Task: estimate the hybrid DFT (HSE06) result for interstitial O near the interface of SiO2 with the polar 4H-SiC faces, (0001) and (000-1) (0.4 Å into the amorphous SiO2 from interface 2, the C face, (000-1), of 4H-SiC against SiO2, bonded to 1 C + 1 Si at charge +1, bonded to 3 Si at charge -2) (remark: one site in one model; one charge is only metastable; this method missed its lab check).
Answer: thermodynamic charge-state transition energy (0/-1) measured from the valence band top of amorphous SiO2 6.08 eV, trap level (0/-1) below EC of a-SiO2 1.39 eV, Fermi level above the 4H-SiC VBM at which charge states 0 and -2 have equal formation energy 3.24 eV, EC − E(0/-2) for 4H-SiC -0.11 eV, thermodynamic charge-state transition energy (0/-2) measured from the valence band top of amorphous SiO2 5.57 eV and trap level (0/-2) below EC of a-SiO2 1.90 eV